Calculated properties

Y2CH2(11-20) surface [P-3m1], d_slab = 7.3 Å by revPBE -> valence band maximum below the vacuum level 2.22 eV
Ge2InSbSe5 [P3m1], neutral Se monovacancy (site 1 of 5), supercell size: 36 atoms, reference: pure elements by DFT-LDA (remark: doubtful: it includes the strain energy of another functional's geometry) -> defect formation enthalpy ΔH_f 1.58 eV